Computed values

## an O vacancy near the interface of amorphous Al2O3 on monolayer WSe2, 4.1 Å into the amorphous Al2O3 from interface 1, at a site bonded to 4 Al
HSE06+D3(BJ) results
remark: one site in one model; one charge is only metastable; the glass itself may hold the carrier; includes a wider rearrangement of the stack; not converged with the cell's size; an unsure charge correction; a lower structure may be missing; this method missed its lab check
ε(+2/+1) − E<sub>VBM</sub> (monolayer WSe<sub>2</sub>): 2.67 eV
E<sub>CBM</sub>(monolayer WSe<sub>2</sub>) − ε(+2/+1): -0.92 eV
(+2/+1) charge transition level above the VBM of amorphous Al<sub>2</sub>O<sub>3</sub>: 5.01 eV
trap level (+2/+1) below E<sub>C</sub> of a-Al<sub>2</sub>O<sub>3</sub>: 0.43 eV
ε(+2/0) − E<sub>VBM</sub> (monolayer WSe<sub>2</sub>): 2.16 eV
E<sub>CBM</sub>(monolayer WSe<sub>2</sub>) − ε(+2/0): -0.41 eV

## O vacancy near the interface of amorphous HfO<sub>2</sub> on monolayer WSe<sub>2</sub>, site in the amorphous HfO<sub>2</sub> film, 2.0 Å off interface 1, CN = 3 (Hf)
r2SCAN+rVV10 results
remark: one site in one model; one charge is only metastable; the defect moves or rebonds away from this site; includes a wider rearrangement of the stack; a lower structure may be missing; the same calculation in HSE06 missed its lab check
ε(+2/+1) − E<sub>VBM</sub> (monolayer WSe<sub>2</sub>): 1.64 eV
ε(+2/0) − E<sub>VBM</sub> (monolayer WSe<sub>2</sub>): 1.52 eV